Computed values

With RPBE//rev-vdW-DF2, we obtain for the reaction Ru(C6H6)(chd)* → Ru(cyclo[CH2CHCHCHCHCH])(C6H6)* + H* on Ru(0001) precovered with 7.5 CO per nm² (1.59 nm² cell, chd: 1,3-cyclohexadiene) (remark: the reactant is unbound in this method, so this means little) a reaction barrier measured from the adsorbed reactant of 0.00 eV.